Calculated properties

## ordered Ge$_{0.25}$Si$_{0.75}$ (C2/m), (001) face, 20.0 Å film, hydrogen-capped
vdW-DF-cx results
computed energy band gap: 0.74 eV

## cubic Rb$_{2}$S, (111) face, 9.0 Å film
HSE06@PBE results
computed minimum vertical band gap: 2.804 eV